Computed values

HCl on alpha-cristobalite SiO₂(101) bearing 4.9 surface OCH₃ groups per nm², molecularly adsorbed at 0.61 per nm² by r2SCAN+rVV10 => adsorbate net charge from Bader analysis -0.04 e, vacuum level shift upon adsorption 0.38 eV
GaInO₄Zn (R3m), Ta_Ga center by DD-RSH-CAM + a hydrogenic model with r2SCAN's band mass (remark: spin-orbit coupling matters here, and is left out; less sure for a partly filled d or f shell; the host's gap may be too wide) => (+/2+) double donor level above the valence band 4.36 eV, (+/2+) double donor level below the conduction band 0.11 eV, (0/+) donor level above the valence band 4.44 eV, (0/+) donor level below the conduction band 0.03 eV
Si (Fd-3m), ordered alloy formed by replacing 1 out of every 8 Si atoms with Ge, neutral Si₇Ge supercell, space group P-43m, (111)[11-2] shear, all other stress components relaxed by HSE06 on r2SCAN geometries (remark: on a coarse k-mesh that may miss the band edges) => E_LUMO − E_HOMO at the r²SCAN σ_max (0 in case of carrier doping by the impurity) 0.00 eV
Ru(0001) (clean surface), reaction HfCp(NMe2)3 → Hf(C5H5)(NMe2)2* + NMe2* (HfCp(NMe2)3 = (cyclopentadienyl)tris(dimethylamido)hafnium) at a full inhibitor layer of 1,2,4-triazole (bound by triazole → C2H3N3*; 3.8 per nm²), in-plane cell area 1.57 nm², pressure of the gas 10 Pa by transition-state theory on rev-vdW-DF2//r2SCAN+rVV10 (remark: not checked against measurements; a structure isn't fully relaxed; from a constrained structure, not a true saddle; the inhibitors move aside, over an unknown barrier; with estimated vibrations) => base-10 logarithm of the unimolecular rate constant from the adsorbed state in s⁻¹ at 250 °C -18.0
beta-N₄Si₃, Si_N-O_N associate, lowest formation energy configuration for each q by HSE06 (remark: not checked against measurements) => charge-state -1 relaxation volume, Fermi level pinned to the valence band edge 16.6 Å3, relaxation volume in charge state -1 with the Fermi level at the conduction band minimum 14.4 Å3
m-Hf₀.₅Zr₀.₅O₂ (-111) slab in vacuum (P21/c, 8 cation layers), Hf and Zr ordered in alternating planes, 4 × (O → 2 F) per face per 44 Å² surface cell by r2SCAN+rVV10 (remark: not checked against measurements) => effective coordination number (ECoN) of cation layer 1 from the higher-vacuum-level surface 6.5, effective coordination number (ECoN) of cation layer 2 from the higher-vacuum-level surface 6.7, effective coordination number (ECoN) of cation layer 3 from the higher-vacuum-level surface 6.7, effective coordination number (ECoN) of cation layer 4 from the higher-vacuum-level surface 6.7, effective coordination number (ECoN) of cation layer 5 from the higher-vacuum-level surface 6.7, effective coordination number (ECoN) of cation layer 6 from the higher-vacuum-level surface 6.7
bare Mo(110), intact adsorbed 3-hexyne, coverage 0.89 per nm² by r2SCAN on r2SCAN+rVV10 geometries => post-adsorption work function φ 3.86 eV
amorphous In-Ga oxide (In:Ga = 1:1), O atom (bonded to 2 In and 1 Ga at 1.83 to 2.12 Å) (the higher in coupling of 2 such), defect-free, quenched sample 4 by LAK on r2SCAN geometries (remark: such values missed their lab check; a learned potential made the glass) => C_Q (e²qQ/h) of ¹⁷O 4.63 MHz
(010) 180° domain wall in orthorhombic Pca21 HfO₂, with the tetragonal pattern reversed and the polar layers in register, which is locally Pbca by HSE06 on r2SCAN+rVV10 geometries (remark: not checked against measurements) => domain wall energy -18.3 mJ/m², collective domain-wall motion barrier (one step, O crossing the cation plane) 269.4 mJ/m²
the gas-phase reaction AuMe(CNMe) → AuMe + CNMe, CNMe: methyl isocyanide by CCSD(T)//PBE0-D3(BJ) => bond dissociation enthalpy (BDE) at 298 K 164.1 kJ/mol
elementary step CH₂CHCC* → CHCHCC* + H* on the Si-terminated (011) surface of PtSi (axes b < a < c) by optB88-vdW//rev-vdW-DF2 (remark: the same calculation in rev-vdW-DF2 missed its lab check; the surface itself rearranges) => activation energy (E_a) relative to the adsorbed reactant state 1.14 eV
V_O in a-In-Ga-O (In:Ga = 1:2), 180-atom cell, configuration 2, Fermi energy at the conduction band edge, ½O₂ reference by HSE06 (remark: a learned potential made the glass; not checked against measurements) => formation energy E^f[X^q] of the lowest-energy site, q = 0 2.45 eV